DFT results

Crystal, Theory, Remark, Reaction threshold energy from thermochemistry at 0 K [eV]
gas-phase DEA reaction SF2Br + e⁻ → SFBr⁻ + F, CCSD(T)//ωB97X-D3(BJ), not checked against measurements, 0.07
dissociative electron attachment to gas-phase Fe(CO)3(NH3) producing Fe(CO)2(NH3)⁻ and CO, r2SCAN-D4//ωB97X-D3(BJ), not checked against measurements; a ground state's spin is unsure, 1.33
gas-phase dissociative electron attachment e⁻ + BCl2(SMe) → BCl(SMe) + Cl⁻, CCSD(T)//ωB97X-D3(BJ), not checked against measurements, 1.50
gas-phase DEA reaction Zr(O)H + e⁻ → ZrH⁻ + O, B2GP-PLYP-D3(BJ)//ωB97X-D3(BJ), not checked against measurements; spin-contaminated, 7.47